sodium gallium indium bromide (NaGaIn2Br6) (R-3) was studied in HSE06, where its computed energy gap equals 2.32 eV.

SrAg2PbCl6 (R-3) was studied in LDA, where its computed energy gap equals 2.97 eV.

Within DSH, AuRhS2 (R-3m) is found to have a computed energy gap of 1.72 eV.

sodium bismuth selenide (NaBiSe2) (R-3m) was studied in SCAN, where its computed energy gap equals 1.28 eV.

Within r2SCAN+D3(BJ), lanthanum mercury hafnium phosphide (LaHgHfP3) (P21/m) (at the lattice parameters of LaHgHfAs3) is found to have a computed energy gap of 0.00 eV.

Within GW (G0W0 from r2SCAN), magnesium zinc cadmium selenide (MgZn5CdSe7) (Cm) is found to have a computed energy gap of 2.50 eV.

Experiment gives unstrained As2S3 (amorphous) a band gap of 2.4 eV. Within HSE06+D3(BJ), As2S3 (Pnma) (on the lattice of Sb2S3) is found to have a computed energy gap of 1.40 eV.

Within HSE06, PdTeO3 (P21/m) is found to have a computed energy gap of 2.05 eV.